Simulation summary

| Compound | System | Theory | Remark | Result |
|---|---|---|---|---|
| amorphous mixed oxide of indium, gallium and zinc in the atomic proportions 2:3:1 | O atom (bonded to 2 In and 1 Ga at 1.87 to 2.15 Å), defect-free, quenched sample 6 | r2SCAN with semicore states | such values missed their lab check; a learned potential made the glass | ¹⁷O C_Q 6.92 MHz |
| amorphous In-Zn oxide (In:Zn = 5:1) | O atom (bonded to 4 In at 2.04 to 2.33 Å), defect-free, quenched sample 7 | r2SCAN with semicore states | such values missed their lab check; a learned potential made the glass | ¹⁷O C_Q 2.79 MHz |
| amorphous gallium-zinc oxide (1:2 Ga:Zn) | O atom (bonded to 3 Ga; 3.24 Å from the defect) at interstitial H (charge -1; as a hydroxyl; nearest metals Ga at 2.3 Å, Ga at 2.5 Å, Ga at 2.5 Å, Zn at 3.0 Å and Zn at 3.5 Å) | HSE06 on r2SCAN geometries | such values missed their lab check; a learned potential made the glass; metals trap two of the electrons, and in HSE06 such forms are almost never as stable as charge +1 | ¹⁷O C_Q 6.29 MHz |
| amorphous In-Zn oxide (In:Zn = 1:2) | O atom (bonded to 4 Zn; 2.55 Å from the defect) at an O vacancy (charge +2; the missing O was bonded to 1 In and 3 Zn; nearest metals Zn at 1.9 Å, Zn at 2.3 Å, In at 2.3 Å, Zn at 2.6 Å and Zn at 2.9 Å) | HSE06 on r2SCAN geometries | such values missed their lab check; a learned potential made the glass | ¹⁷O C_Q 3.42 MHz |
| amorphous Ga-Zn oxide (Ga:Zn = 2:1) | O atom (bonded to 2 Ga and 1 Zn at 1.83 to 2.11 Å), defect-free, quenched sample 7 | LAK on r2SCAN geometries | such values missed their lab check; a learned potential made the glass | ¹⁷O C_Q -5.21 MHz |
| amorphous In-Ga-Zn oxide (In:Ga:Zn = 1:3:6) | O atom (bonded to 4 Zn at 1.93 to 2.20 Å), defect-free, quenched sample 6 | r2SCAN with semicore states | such values missed their lab check; a learned potential made the glass; the sign means little, as η is near 1 | ¹⁷O C_Q -1.23 MHz |
| amorphous mixed oxide of indium, gallium and zinc in the atomic proportions 4:1:1 | O atom (bonded to 4 In; to 3 In without the defect; 3.51 Å from the defect) at interstitial H (charge -1; as a hydroxyl; nearest metals Zn at 2.5 Å, In at 2.5 Å, In at 2.7 Å, In at 2.8 Å and In at 3.0 Å) | HSE06 on r2SCAN geometries | such values missed their lab check; a learned potential made the glass; metals trap two of the electrons, and in HSE06 such forms are almost never as stable as charge +1; includes a lasting rearrangement of the glass | ¹⁷O C_Q 3.45 MHz |
| amorphous indium-gallium oxide (1:5 In:Ga) | O atom (bonded to 1 In and 3 Ga; 2.73 Å from the defect) at an O vacancy holding two H (charge +2; as one H on metal and a hydroxyl; the missing O was bonded to 3 Ga; nearest metals Ga at 1.9 Å, Ga at 2.2 Å, Ga at 2.3 Å, In at 3.5 Å and Ga at 3.7 Å) | DFT-r2SCAN | such values missed their lab check; a learned potential made the glass | ¹⁷O C_Q 4.33 MHz; electric field gradient asymmetry parameter 0.78 |
| amorphous indium-gallium oxide (1:1 In:Ga) | O atom (neighbours Ga at 1.84 Å (which has 4 O), Ga at 1.88 Å (3 O), In at 2.17 Å (6 O); 2.49 Å from the defect) at an O vacancy (charge 0; the missing O was bonded to 1 In and 2 Ga; nearest metals Ga at 1.5 Å, In at 1.6 Å, Ga at 2.6 Å, Ga at 3.3 Å and In at 3.4 Å) | LAK on r2SCAN geometries | such values missed their lab check; a learned potential made the glass | ¹⁷O C_Q 5.72 MHz; electric field gradient asymmetry parameter 0.12 |
| amorphous Ga2O3 | O atom (bonded to 3 Ga; 3.76 Å from the defect) at an O vacancy (charge 0; the missing O was bonded to 2 Ga; nearest metals Ga at 1.4 Å, Ga at 1.6 Å, Ga at 2.7 Å, Ga at 3.6 Å and Ga at 3.6 Å) | DFT-r2SCAN | such values missed their lab check; a learned potential made the glass; the sign means little, as η is near 1 | ¹⁷O C_Q -5.04 MHz; electric field gradient asymmetry parameter 1 |
| amorphous In-Ga oxide (In:Ga = 2:1) | O atom (of a hydroxyl; neighbours In at 2.19 Å (which has 6 O), In at 2.20 Å (6 O), In at 2.34 Å (4 O); H at 0.974 Å; 0.97 Å from the defect) at interstitial H (charge -1; as a hydroxyl; nearest metals In at 2.5 Å, Ga at 2.6 Å, In at 2.6 Å, In at 2.7 Å and In at 3.3 Å) | LAK on r2SCAN geometries | such values missed their lab check; a learned potential made the glass; metals trap two of the electrons, and in HSE06 such forms are almost never as stable as charge +1 | ¹⁷O C_Q -5.97 MHz; electric field gradient asymmetry parameter 0.49 |
| amorphous gallium-zinc oxide (5:1 Ga:Zn) | O atom (bonded to 3 Ga; 3.54 Å from the defect) at an O vacancy holding one H (charge +1; as H on metal; the missing O was bonded to 3 Ga; nearest metals Ga at 1.8 Å, Ga at 1.8 Å, Ga at 2.0 Å, Zn at 2.9 Å and Ga at 3.0 Å) | DFT-r2SCAN | such values missed their lab check; a learned potential made the glass; the sign means little, as η is near 1 | ¹⁷O C_Q 3.65 MHz; electric field gradient asymmetry parameter 0.93 |
| amorphous Ga-Zn oxide (Ga:Zn = 1:1) | O atom (bonded to 2 Ga; to 2 Ga and 1 Zn without the defect; 1.58 Å from the defect) at interstitial H (charge -1; as a hydroxyl; nearest metals Zn at 2.2 Å, Ga at 2.5 Å, Zn at 2.5 Å, Zn at 2.7 Å and Ga at 3.0 Å) | LAK on r2SCAN geometries | such values missed their lab check; a learned potential made the glass; metals trap two of the electrons | ¹⁷O C_Q -4.82 MHz |
| amorphous In-Ga-Zn oxide (In:Ga:Zn = 1:2:1) | O atom (bonded to 1 In, 1 Ga and 2 Zn; 3.35 Å from the defect) at interstitial H (charge +1; as a hydroxyl; nearest metals Ga at 2.5 Å, In at 2.7 Å, In at 3.0 Å, Zn at 3.0 Å and Ga at 3.1 Å) | LAK on r2SCAN geometries | such values missed their lab check; a learned potential made the glass | ¹⁷O C_Q -0.78 MHz |
| amorphous mixed oxide of indium, gallium and zinc in the atomic proportions 1:4:1 | O atom (bonded to 1 In and 2 Ga; 2.71 Å from the defect) at an O vacancy holding one H (charge +1; as H on metal; the missing O was bonded to 1 In and 2 Ga; nearest metals Ga at 2.1 Å, In at 2.5 Å, Ga at 2.6 Å, Ga at 3.2 Å and Ga at 3.4 Å) | HSE06 on r2SCAN geometries | such values missed their lab check; a learned potential made the glass | ¹⁷O C_Q -4.71 MHz |
| amorphous mixed oxide of indium, gallium and zinc in the atomic proportions 3:2:1 | O atom (bonded to 1 Ga and 2 Zn at 1.80 to 1.92 Å), defect-free, quenched sample 5 | LAK on r2SCAN geometries | such values missed their lab check; a learned potential made the glass | ¹⁷O C_Q 4.95 MHz |